Calculated properties

According to DD-r²SCAN + one-dimensional multiphonon theory with HSE06 coupling, a manganese substitutional on lanthanum (MnLa) in hexagonal La2O3 (spin-polarized, total moment 4 μB at charge state 0 and 5 μB at charge state -1) (remark: the carrier changes its orbital on the way; one vibration describes it poorly; such values missed their lab check badly, and real capture can be far faster) has a direct MPE electron capture cross section at 300 K (initial charge 0) of 9.1e-18 cm².
According to HISS, a germanium substitutional on nitrogen (GeN) in wurtzite AlN (spin-polarized, total moment 1 μB at charge state 0 and 0 μB at charge state -1) (remark: such barriers missed their lab check, and real ones can be far lower) has a height of the crossing point above the initial-state minimum in the configuration coordinate diagram, electron capture at q = 0 of 2.03 eV, a nonradiative electron capture barrier in the Marcus approximation, charge state 0 before capture of 1.99 eV and a Marcus activation energy for hole capture by the defect in charge state -1 of 2.34 eV.
At the DFT (r2SCAN) level, OZn in P63mc, No. 186 (wurtzite phase, under pure shear stress on the (10-10) plane in the [0001] direction) (remark: this method missed its lab check; in r2SCAN an instability sets in before the peak) shows an ideal shear strength (first maximum of the true stress) of 11.5 GPa and a ratio of ideal shear strength to shear modulus of 0.294.
At the DFT (r2SCAN) level, the polar Pca2₁ phase of ZrO2 with 6.25 cat.% Sc and 6.25 cat.% V (cell and ions relaxed to zero stress, single Zr28Sc2V2O64 SQS cell) (remark: not checked against measurements) shows a cell length a of 5.323 angstrom, a b of 5.049 angstrom and a cell length c of 5.089 angstrom.
According to ωB97X-D3(BJ), gaseous ZrCpF (name: (cyclopentadienyl)fluorozirconium) has a shortest center-to-ligand Zr-C distance of 2.432 angstrom, a longest center-to-ligand Zr–C distance of 2.532 angstrom, a Zr–F separation of 1.956 angstrom and a ∠(Cp_cent–Zr–F) of 173 deg.
According to DFT (r2SCAN), In5IrLa in P4/mmm, No. 123 (crystal structure from r2SCAN) has an average Fermi velocity of 8.27 ×10⁵ m/s.
According to r²SCAN+rVV10, CF2 on a fluorinated bixbyite Y2O3(111) slab with 3.1 F in bridging sites per nm² (undissociated, 0.52 molecules/nm²) (remark: at best metastable, as a reacted form is lower in r2SCAN+rVV10) has a shortest bond from adsorbate F to surface Y of 2.39 angstrom, a shortest bond from adsorbate C to surface Y of 2.44 angstrom, a shortest bond from adsorbate C to surface O of 1.35 angstrom and a largest C-F bond length change, adsorbed minus free molecule of 0.201 angstrom.
According to DFT (r2SCAN), Zn-site-doped ZnO (P63mc, [B]/([B]+[Zn]) = 2.78%, N_B = 1.2×10²¹ cm⁻³) (periodic dopants in charge state q = 0, undoped lattice parameters from r2SCAN) (remark: not checked against measurements) has a mean Δa/a0 (free cell) of -0.486 %, a relative change in lattice parameter c on relaxing the cell of -0.411 %, a strain ⊥ c expected on cell optimisation of -0.523 %, a solute lattice expansion coefficient (linear strain per solute number density) of -4.13 Å^3 and a theoretical energy gap change attributable purely to doping-induced lattice strain of 0.020 eV.
According to r²SCAN ΔSCF, an O atom (neighbours Ga at 1.82 Å (which has 4 O), Ga at 1.86 Å (4 O), In at 2.23 Å (6 O); 2.54 Å from the defect) at an O vacancy holding one H (charge +1; as H on metal; the missing O was bonded to 1 In, 1 Ga and 2 Zn; nearest metals Ga at 2.0 Å, Zn at 2.2 Å, Zn at 2.4 Å, In at 3.0 Å and Ga at 3.1 Å) in a-InGaZnO4 (remark: not checked against measurements; a learned potential made the glass; without the cell's charged background, about 0.2 eV higher per unit of positive charge) has an O 1s core-level binding energy shift relative to the O average in the defect-free film of 0.51 eV.
At the RPBE//rev-vdW-DF2 level, C2H4 adsorbed on Si-terminated ZrSi2(021) (axes c < a < b) (remark: the same calculation in rev-vdW-DF2 missed its lab check on binding energies) shows an adsorption free energy in the harmonic approximation at 200 °C and 10 Pa of 0.71 eV, an adsorption free energy in the harmonic approximation at 300 °C and 10 Pa of 0.97 eV and an adsorption free energy in the harmonic approximation at 400 °C and 10 Pa of 1.22 eV.
According to r²SCAN on HSE06 geometries, a pair made of a germanium substitutional on silicon and a boron substitutional on silicon (GeSi–BSi) in quartz (O2Si) in P3221, No. 154 (charge 0, spin 1/2, about C1 symmetry, nucleus: B with 3 O at 1.37 Å, part of the defect, 2.31 Å from the atom with the most spin) (remark: in a test radical the isotropic part was over 25% off the all-electron value) has an a_iso(¹¹B) of -0.73 MHz and an A_dip(¹¹B) (A∥ = A_iso + 2A_dip) of 1.40 MHz.
At the ωB97M-V//ωB97X-D3(BJ) level, the gas-phase dissociation AlH3(NMe3)⁺ → AlH2(NMe3)⁺ + H (remark: not checked against measurements) shows a 0 K dissociation energy of 0.31 eV.
At the PBEsol ΔSCF on r²SCAN geometries level, a pair made of an oxygen-site vacancy and a gallium-site vacancy (VO–VGa) in monoclinic Ga2O3 (charge -1, on the Ga site with 4 O at 1.84 to 1.87 Å, the Ga site with 4 O at 1.84 to 1.87 Å, the O site with 3 Ga at 1.84 to 1.94 Å and the Ga site with 4 O at 1.84 to 1.87 Å, atom: Ga with 6 O at 1.88 to 2.19 Å, part of the defect) (remark: such values missed their lab check, which had only other elements) shows a Ga 2p core-level shift with respect to the site-averaged pristine bulk value of -0.92 eV.
At the a collision-limit estimate on PBE0-D3(BJ) with Lindemann falloff level, the gas-phase reaction cod → cyclo[CCH2CH2CHCHCH2CH2CH] + H (cod: 1,5-cyclooctadiene) (remark: not checked against measurements) shows an upper-limit log10 k (k in s⁻¹) at 300 °C with 100 Pa of N2 as bath gas of -20.8.
According to CCSD(T)//PBE0-D3(BJ), the gas-phase reaction YCl2(OSiMe3) → YCl2 + OSiMe3 (remark: not checked against measurements) has a DH_298 (bond dissociation enthalpy) of 571.5 kJ mol⁻¹.
At the DFT (r2SCAN) level, a freestanding 0.67 nm thick membrane with (110) surface orientation, made of Rh in Fm-3m, No. 225 (thickness: 5 atomic layers, top-side adsorbate: ordered H at 9.8 atoms/nm², temperature: 300 K, transport direction: [1-10]) (remark: not checked against measurements; magnetic here, unlike the bulk, perhaps spuriously; functionals differ widely on its moments) shows a ballistic electrical conductance per unit transverse length of 12.8 G₀/nm, a ballistic conductance normalised to cross-sectional area of 1.48 ×10¹⁵ S/m², a conductance per unit cross section relative to bulk in the ballistic limit of 0.638, a bulk-normalized conductivity (CRTA, same τ as bulk) of 0.477, a majority-spin fraction of the ballistic conductance of 55 % and a ballistic conductance ratio G/G_clean (same crystallographic direction) of 0.955.
At the LAK on r²SCAN geometries level, a Ga atom (bonded to 4 O; 3.28 Å from the defect) at interstitial H (charge -1; as H on metal; nearest metals Ga at 1.5 Å, In at 2.3 Å, Zn at 2.5 Å, Zn at 2.5 Å and Zn at 3.1 Å) in amorphous oxide with a metal composition of In:Ga:Zn = 1:1:4 (remark: such values missed their lab check; a learned potential made the glass; usually not the lowest form at this charge; includes a lasting rearrangement of the glass) shows a NQCC C_Q for Ga-71 of 10.4 MHz.
According to scalar-relativistic r²SCAN, the Ni + Sn system (two neutral atoms in free space) (interaction energy as a fraction of the bare internuclear repulsion, lowest state identified) (remark: not checked against measurements) has a Coulomb screening function at an internuclear distance of 0.7 Å of 0.0223, a Coulomb screening function at an internuclear distance of 0.8 Å of 0.0156, a Coulomb screening function at an internuclear distance of 0.9 Å of 0.0111, a Coulomb screening function at an internuclear distance of 1 Å of 0.00776, a Coulomb screening function at an internuclear distance of 1.1 Å of 0.00532 and a Coulomb screening function at an internuclear distance of 1.2 Å of 0.00360.
At the one-shot HSE06 on r²SCAN+rVV10 orbitals and geometries level, a free-standing (011) film of 8 cation layers cut from monoclinic (P21/c) Hf0.5Zr0.5O2 (Hf and Zr in alternate planes, 2×1 cell, bare) (remark: not checked against measurements; the k-mesh can miss a band edge) shows a mean IE of the two faces of 7.05 eV, a χ (mean of both faces) of 1.65 eV and a theoretical energy gap (counting any surface states) of 5.40 eV.
According to transition-state theory on optB88-vdW//r²SCAN+rVV10, the reaction Mo(NtBu)2(NMe2)2 → Mo(NtBu)2(NMe2)* + NMe2* (Mo(NtBu)2(NMe2)2 = bis(tert-butylimido)bis(dimethylamido)molybdenum) at a full inhibitor layer of acetic acid (bound by AcOH → C2H3O2* + ½ H2; 5.6 per nm²), less one molecule per cell, on clean TiN (100) facet (1.78 nm² periodic slab, gas held at 10 Pa) (remark: not checked against measurements; a structure isn't fully relaxed; from a constrained structure, not a true saddle; the product can fall back, so it assumes a further step that takes 1 s; with estimated vibrations) has a log10(r_net / s⁻¹) per site at 150 °C, competing reactions neglected of -17.8, a log10(r_net / s⁻¹) per site at 250 °C, competing reactions neglected of -17.9 and a log10(r_net / s⁻¹) per site at 350 °C, competing reactions neglected of -18.1.
According to DFT (r2SCAN), a carbon substitutional on oxygen (CO) in cubic In2O3 (in the q = +4 charge state) (remark: metastable, as the same atoms form a lower defect) has an average partial charge from Bader analysis of 2 oxygen atoms 3.0 Å away from the defect center of -1.27 e, an average partial charge from Bader analysis of 2 oxygen atoms 3.2 Å away from the defect center of -1.26 e, a Bader charge of one O atom 3.4 Å from the defect center of -1.26 e, a Bader charge of one In atom 3.5 Å from the defect center of 1.86 e and an average partial charge from Bader analysis of 3 indium atoms 3.6 Å away from the defect center of 1.91 e.
According to optB88-vdW//rev-vdW-DF2, the reaction CCHCHCHC* → CHCHCHC* + C* on Ni/Si-terminated NiSi(010) (axes b < a < c) (remark: not checked against measurements; the surface itself rearranges) has a reaction energy relative to isolated adsorbed species, without coadsorbate interactions of -0.27 eV.
According to r²SCAN+rVV10, one Co atom on free-standing monolayer 1H-WSe2 with two neighbouring Se vacancies in the upper face (at the transition state for passing through) has a z (mid-plane of the sheet = 0) of -3.56 angstrom, a Bader effective charge of Co, positive for electron loss of 0.30 e, a Hirshfeld spin population of Co, N↑ − N↓ of 2.47 Bohr magnetons, a total spin magnetic moment of 3 Bohr magnetons, a minimum Co–Se distance of 2.44 angstrom and a sheet deformation energy of 0.02 eV.
At the optB88-vdW//rev-vdW-DF2 level, the reaction Mo((CH3)3CN)(N(CH3)2)* → Mo((CH3)3CN)* + N(CH3)2* on Si-terminated tetragonal MoSi2(112) (remark: this method puts whole depositions too far uphill) shows a reaction energy relative to isolated adsorbed species, without coadsorbate interactions of 0.13 eV.
At the HISS level, a regular Si-O bond near the interface of amorphous SiO2 on amorphous InGaZnO4 (0.4 Å into the amorphous InGaZnO4 from interface 1, total charge 0, reaction: Si-O + H2S → Si-SH + H-O) (remark: one path at one site in one model; not checked against measurements) shows an Ea,fwd of 3.92 eV, a reverse barrier of 2.43 eV and a reaction energy, ΔE of 1.48 eV.
According to hybrid DFT (HSE06), an iridium substitutional on silicon (IrSi) in 4H-CSi (ground-state structure at each charge state q) (remark: not checked against measurements) has a defect level E(0/-1) − Ev, hydrostatic strain with ΔV/V₀ = -1.5% of 2.376 eV, a defect level E(0/-1) − Ev, hydrostatic strain with ΔV/V₀ = +1.5% of 2.336 eV, an ε(0/-1) − E_VBM at -2% biaxial (001) strain of 2.371 eV, an ε(0/-1) − E_VBM at +2% biaxial (001) strain of 2.147 eV, a (0/-1) charge transition level above the VBM at -1% strain under uniaxial stress along [100], most favorable defect orientation of 2.281 eV and a (0/-1) charge transition level above the VBM at +1% strain under uniaxial stress along [100], most favorable defect orientation of 2.261 eV.
According to transition-state theory on HSE06-D3(BJ)//r²SCAN+rVV10, the reaction O-H* + HfCp2Me2 → O-Hf(C5H5)2Me* + CH4 (HfCp2Me2 = bis(cyclopentadienyl)dimethylhafnium) on amorphous Ta2O5 with 4.7 OH/nm² (1.27 nm² periodic slab, gas held at 10 Pa) (remark: not checked against measurements; one patch of a glass that a learned potential made; the slab has a lower form) has an Ea for desorption of the gaseous product (Arrhenius, 250 °C) of 0.15 eV and a log10[k_des(product) (s⁻¹)] at 250 °C of 11.6.
At the HISS level, oxygen vacancy in amorphous In–Zn–O (In:Zn = 1:3) (simulation cell of 153 atoms, sample ID 6) (remark: a learned potential made the glass; not checked against measurements; corrected for the glass's own relaxation) shows an Em (long-range, from the deepest site), q = +2 of 1.62 eV.
At the DLPNO-CCSD(T)/CBS//B3LYP-D4 plus ωB97M-V/SMD solvation level, OH⁻ attack on SiH(GeH3)F–H (molecular model of SiGe) in water with rupture of the Si–H bond (extra explicit waters: 3, etchant: 1 M, mechanism: associative) (remark: this method missed its lab check; no saddle was found, so a constrained structure stands in for it) shows a G_rel(TS2) at 25 °C (Si–H bond rupture, isolated reactants = 0) of 39.3 kJ mol⁻¹.
According to hybrid DFT (HSE06), a carbon substitutional on selenium (CSe) in cristobalite-like GeSe2 in I-42d, No. 122 (remark: the host's gap may be too narrow) has an E(1-/0) - E_VBM of 0.67 eV, an E_CBM - E(1-/0) of 1.81 eV, an E(2-/1-) - E_VBM of 1.62 eV and an E_CBM - E(2-/1-) of 0.87 eV.
According to RPBE, S-for-Co substitution at the Σ11 (113)[1-10] symmetric tilt grain boundary in cubic fluorite-type CoSi2 (one impurity atom per 0.94 nm²) (remark: not checked against measurements; the fracture surfaces are metastable) has a Rice-Wang embrittlement energy per solute atom, signed negative for embrittlers and positive for cohesion enhancers, solute at its lowest-energy site on either fracture surface of -2.03 eV.
At the r²SCAN+rVV10 level, triisobutylaluminium adsorbed on bare molybdenum(110) (surface cell area 1.54 nm²) shows a closest approach of the molecule's C to any surface Mo atom of 2.59 angstrom and a maximum C-H bond elongation upon adsorption of 4 %.